First-principles data

zinc-blende BP [F-43m], interstitial H, charge -1, no free-carrier scattering, 1e20 defects/cm³ by PBEsol (partly with r2SCAN force constants) + T-matrix and Boltzmann transport (remark: the same calculation in r2SCAN missed its lab check on dopants that give free carriers; from a small supercell, whose images affect the defect strongly) -> reduction of the lattice thermal conductivity at 300 K 35 %, added thermal resistivity at 300 K 1.1 m K/kW
amorphous In-Ga-Zn oxide (In:Ga:Zn = 1:4:1), O atom (neighbours Ga at 1.85 Å (which has 5 O), Ga at 1.93 Å (6 O), In at 2.31 Å (5 O); 2.59 Å from the defect) at interstitial H (charge -1; as H on metal; nearest metals In at 1.9 Å, In at 2.0 Å, Zn at 2.8 Å, In at 2.9 Å and Ga at 3.2 Å) by r2SCAN (remark: not checked against measurements; a learned potential made the glass; usually not the lowest form at this charge; without the cell's charged background, about 0.2 eV higher per unit of positive charge; with the core hole its sign may differ) -> initial-state O 1s binding-energy shift (relative to its element's mean in the defect-free film) -0.87 eV, initial-state O 1s binding-energy shift (relative to the same atom without the defect) -1.10 eV
nitrogen incorporated in place of oxygen in an amorphous oxide of In, Ga and Zn in the atomic ratio 1:2:1, O site, original bond lengths Ga–O 1.88 Å, Zn–O 2.03 and 2.12 Å, In–O 2.32 Å by HSE06 (relaxed in HSE06) (remark: a learned potential made the glass; not checked against measurements, and a related check on crystals missed; one site in one model) -> effective correlation energy U -0.48 eV
gas-phase ion-pair formation e⁻ + Hf(NEtMe)2 → Hf(NEtMe)⁺ + NEtMe⁻ + e⁻ by ωB97M-V//ωB97X-D3(BJ) (remark: not checked against measurements) -> thermochemical threshold energy at 0 K 9.03 eV
amorphous InGaZnO4 of low density (5.53 g/cm³), 12 O atoms (those within 4 Å of the defect) at interstitial H (charge -1; as H on metal; nearest metals Zn at 1.7 Å, In at 1.9 Å, Zn at 3.0 Å, Ga at 3.3 Å and Ga at 3.5 Å) by r2SCAN (remark: not checked against measurements; a learned potential made the glass; usually not the lowest form at this charge; without the cell's charged background, about 0.2 eV higher per unit of positive charge) -> mean initial-state O 1s binding-energy shift (relative to the same atoms without the defect) -0.20 eV
N₂ adsorbate on a clean TiSi₂(001) substrate (C54 phase), coverage 0.64 × 10¹⁴ cm⁻², molecular state by r2SCAN+rVV10 (remark: the thin slab distorts; the surface is metastable, as it has a lower form; a bond of the surface opens) -> deformation energy of the surface 1.28 eV, deformation energy of the adsorbate 3.87 eV, interaction energy of the deformed adsorbate and surface -6.10 eV, nonlocal dispersion term of the adsorption energy -0.17 eV, zero-point energy change on adsorption 0.07 eV, highest harmonic wavenumber of the adsorbate 978 cm-1
AlN(101̄0) with 1 ML of OH on Al and 1 ML of H on N (1 ML = one per top-layer atom of that element), Hf atom (bonded to 4 Cl, and to 2 O of the surface) of intact adsorbed HfCl4, adsorption density 1.08 nm⁻² by HSE06 ΔSCF on r2SCAN+rVV10 geometries (remark: its lab check passed, but had no case like this; the surface is metastable, as it has a lower form; its calibration, in a metal, may not carry over; less sure for a transition metal in a compound) -> core-level Hf 4f7/2 binding energy (from the vacuum level of the adsorbate-free surface, calibrated to one measured line) 21.96 eV
amorphous In-Ga-Zn oxide (In:Ga:Zn = 1:3:6), H atom (neighbours Zn at 1.62 Å (which has 3 O), Zn at 1.89 Å (4 O); nearest O at 2.65 and 2.88 Å) at an O vacancy holding one H (charge 0; as H on metal; the missing O was bonded to 2 Ga and 2 Zn; nearest metals Zn at 1.8 Å, Zn at 2.2 Å, Ga at 2.7 Å, Ga at 3.1 Å and Ga at 3.4 Å) by LAK on r2SCAN geometries (remark: not checked against measurements; a learned potential made the glass; this form is never the stable one in HSE06) -> isotropic ¹H hyperfine coupling 4.2 MHz, principal ¹H hyperfine value (smallest in size) 3.5 MHz, principal ¹H hyperfine value (middle in size) 3.6 MHz, principal ¹H hyperfine value (largest in size) 5.6 MHz
Ru(0001), with a quarter layer of O in hcp hollows (2×2), In atom (bonded to 3 C, and to 3 Ru of the surface) of intact adsorbed InMe3, coverage 0.99 per nm² by PBEsol ΔSCF on r2SCAN+rVV10 geometries (remark: not checked against measurements; at best metastable, as a reacted form is lower) -> core-level In 3d5/2 binding-energy shift (relative to In bonded to 3 C in gaseous InMe3, after adding the adsorbate-free surface's work function) -2.15 eV
WP2 [Cmc21], r2SCAN structure, axes a < c < b by r2SCAN -> ballistic conductance per area (across the (001) plane) 0.211 ×10¹⁵ S/m², ballistic conductance per area (across the (100) plane) 0.193 ×10¹⁵ S/m², ballistic conductance per area (across the (010) plane) 0.109 ×10¹⁵ S/m², ballistic conductance per area (across the (110) plane) 0.189 ×10¹⁵ S/m², ballistic conductance per area (across the (101) plane) 0.192 ×10¹⁵ S/m², ballistic conductance per area (across the (011) plane) 0.205 ×10¹⁵ S/m²
Ir(111) slab with a p(2×2) array of O adatoms in threefold fcc positions (¼ monolayer), F atom (bonded to Si; one of 2 alike) of intact adsorbed SiF2, adsorption density 0.98 nm⁻² by r2SCAN on r2SCAN+rVV10 geometries (remark: a bond of the surface opens) -> Bader charge of F (ground state) -0.83 e, Bader charge of F (with the core hole, counting its charge) -0.04 e, adsorbate's gain of Bader electrons with the core hole (which overstates the charge transfer) 0.62, range of the initial-state F 1s shifts over the like atoms (highest less lowest) 0.08 eV
second transition state in the aqueous cleavage of the Si-F bond of SiH3-F by OH⁻, 3 further explicit waters, etchant at 1 mol/L, associative path; at this point: Si-F breaks by B3LYP-D4/C-PCM -> Si-F distance (bond to the leaving group) 2.222 Å, magnitude of the imaginary frequency 93 cm-1
gas-phase reaction e + SbH₂I → SbHI + H⁺ + 2e by CCSD(T)//ωB97X-D3(BJ) (remark: not checked against measurements) -> thermochemical threshold energy at 0 K 16.26 eV
Cl-loss channel forming RhO⁻ in DEA to gaseous RhOCl by r2SCAN-D4//ωB97X-D3(BJ) (remark: not checked against measurements) -> thermochemical threshold energy at 0 K 1.95 eV
isolated Mg⁰–Ni⁰ atom pair, lowest-energy state found, separate α and β spatial orbitals by scalar-relativistic Hartree-Fock (remark: unlike r2SCAN's) -> net number of unpaired spins (1 Å apart) 2, net number of unpaired spins (1.1 Å apart) 2, net number of unpaired spins (1.2 Å apart) 2, net number of unpaired spins (1.3 Å apart) 2, net number of unpaired spins (1.4 Å apart) 2, net number of unpaired spins (1.5 Å apart) 2
D022 Al₃Ta, D0_22 structure, orientation-averaged, single crystal, diffuse surface scattering (p = 0) by PBEsol + a Boltzmann size-effect model (remark: not checked against measurements; its bulk resistivity comes from a calculation that missed its lab check) -> square-wire resistivity at 295 K (5 nm wide) 140 μΩ cm, square-wire resistivity at 295 K (10 nm wide) 83.8 μΩ cm, square-wire resistivity at 295 K (20 nm wide) 54.3 μΩ cm, square-wire resistivity at 295 K (50 nm wide) 35.6 μΩ cm
La₄C₅Cl₂ [C2/m, #12], r2SCAN-relaxed structure, b < c < a by r2SCAN with spin–orbit coupling + Boltzmann transport with a constant mean free path (remark: not checked against measurements) -> transverse orbital magnetoresistance Δρ/ρ (averaged over three axes, with field times mean free path at 100 T nm) 5.7 %, transverse orbital magnetoresistance Δρ/ρ (averaged over three axes, with field times mean free path at 1000 T nm) 100 %, longitudinal orbital magnetoresistance Δρ/ρ (averaged over three axes, with field times mean free path at 100 T nm) 2.8 %, longitudinal orbital magnetoresistance Δρ/ρ (averaged over three axes, with field times mean free path at 1000 T nm) 38 %
gas-phase oxidative addition WCp2 + CH4 → WH(CH3)Cp2 by ωB97X-D3(BJ) -> C-H distance (broken bond, in the product) 2.47 Å, C-H Mayer bond order (broken bond, in the product) 0.00, W-C distance (new bond in the product) 2.24 Å, W-C Mayer bond order (new bond in the product) 0.98, W-H distance (new bond in the product) 1.70 Å, W-H Mayer bond order (new bond in the product) 0.89
CH₃O adsorbed on Al-terminated θ-CuAl₂(001), periodic surface cell of 1.46 square nanometres by r2SCAN+rVV10//rev-vdW-DF2 (remark: not checked against measurements; lies above a mixture of thinner and denser layers in rev-vdW-DF2) -> mean formation energy per adsorbate (4.1 per nm², against CH4(g), H2O(g) and H2(g)) -0.39 eV, mean formation energy per adsorbate (6.8 per nm², against CH4(g), H2O(g) and H2(g)) -0.36 eV
P42/nmc-phase Hf₀.₅Zr₀.₅O₂ whose cation sites are 12.5% Sc and whose O sites are 3.12% vacant, the vacancies compensating the dopant, stress-free, Hf₁₄Zr₁₄Sc₄O₆₂ SQS supercell, one configuration by HSE06 (remark: not checked against measurements) -> shortest edge of the pseudocubic cell 5.063 Å, middle edge of the pseudocubic cell 5.066 Å, longest edge of the pseudocubic cell 5.142 Å
OH- and H-passivated Si(100)-2×1 (one of each per dimer, OH lining one side of the row and H the other), Hf atom (in C12H33HfN4; bonded to 4 N, and to O of the surface) of reacted Hf(NEtMe)4 (turned into C12H33HfN4 (with H from the slab, on O)), adsorption density 0.42 nm⁻² by r2SCAN on r2SCAN+rVV10 geometries (remark: other products may be lower) -> Bader charge of Hf (ground state) 2.43 e
tetragonal (P42/nmc) Hf0.5Zr0.5O2 with La on 3.12% of the cation sites and F on 1.56% of the anion sites, stress-free, one quasi-random Zr16Hf15LaO63F cell by r2SCAN (remark: not checked against measurements) -> mean optical permittivity 4.85
amorphous In-Ga-Zn-O (In:Ga:Zn = 1:1:2), O atom (bonded to 1 In, 1 Ga and 2 Zn; 3.81 Å from the defect) at an O vacancy holding one H (charge +1; as H on metal; the missing O was bonded to 1 In and 3 Zn; nearest metals Zn at 1.8 Å, In at 2.1 Å, Zn at 2.3 Å, Zn at 2.5 Å and Zn at 3.6 Å) by LAK on r2SCAN geometries (remark: such values missed their lab check; a learned potential made the glass; the sign means little, as η is near 1) -> quadrupole coupling C_Q of ¹⁷O 1.89 MHz
half-reaction [NiCl₂(H₂O)₄]⁺(aq) + e⁻ → [NiCl₂(H₂O)₄](aq) by PBE0-D3(BJ)/SMD//B3LYP-D4 with 12 explicit outer waters (remark: the method's mean absolute error on like measurements is 0.19 V) -> standard reduction potential vs SHE 2.39 V